Computed values

crystal & case & functional & height h of Ta above the top atoms of the bare surface [Å] & off-site displacement of Ta [Å] & shortest d(Ta–Ti) [Å] & q$_{Bader}$(Ta) [e] & max. host atom displacement [Å] \\
\hline
Ta substituted for a single top-layer N atom at the (100) face of TiN & Ta relaxes off the site & rev-vdW-DF2 & 1.26 & 1.26 & 2.60 & -0.65 & 0.10 \\